First-principles data

The In_Hf–F_O complex in baddeleyite-type hafnium dioxide (in its lowest form at each charge) was studied in r2SCAN (remark: not checked against measurements), where its lowest principal value of the force dipole tensor at defect charge q = 0 (positive when it dilates the crystal) equals 1.9 eV, its intermediate principal elastic dipole component, charge 0 (sign convention: positive = expansive) equals 3.8 eV and its P_1 in the 0 charge state (elastic dipole principal values ordered P_1 ≥ P_2 ≥ P_3, positive for dilatation of the crystal) equals 6.6 eV.

Within HSE06, S on O's site next to Sn on Si's site in α-quartz SiO2 in P3221 (charge -1, spin 1/2, about C1 symmetry, nucleus: O with 2 Si at 1.60 to 1.62 Å, 4.34 Å from the atom with the most spin) is found to have a l = 1 component of the spin population in the atom's PAW sphere of 0.005 electrons.

The reaction Sr(NMe2)2* → Sr vacancy + Sr(NMe2)2(g) at a top Sr atom (originally bonded to 7 F) on SrF2(111) facet (1.29 nm² cell) was studied in rev-vdW-DF2//r2SCAN+rVV10 (remark: not checked against measurements), where its energy change on desorption of the etch product equals 5.13 eV.

aniline adsorbed on β-Si3N4(0001) with 6.0 Cl and 6.0 NH per nm² (coverage 0.67 per nm², intact) was studied in RPBE-D3//r2SCAN+rVV10 (remark: not checked against measurements), where its E_ads (negative for stable adsorption) equals -0.41 eV.